- Ca6GaBi2 (P-62m): r²SCAN+rVV10 magnetic moment 0.11 μB per atom
- CaMg2Bi2 (P-3m1): r²SCANh magnetic moment 0.00 μB per atom
- Sr3N2 (P-3m1): r²SCAN magnetic moment 0.00 μB per atom
- BaPtSi (I4₁md): GGA-PBE magnetic moment 0.00 μB per atom
- Ba₂La₆O₁₁ (R3̄m): r²SCAN+rVV10 magnetic moment 0.00 μB per atom
- ThNiBeSi2 (I-4m2): r²SCAN magnetic moment 0.00 μB per atom
- Li₁₆Mn₆O₂₃Se (Cm): r²SCAN+U (remark: the magnetic order is undecided) magnetic moment 0.39 μB per atom
- TlBaCl5 (C2/c): r²SCAN+rVV10 magnetic moment 0.00 μB per atom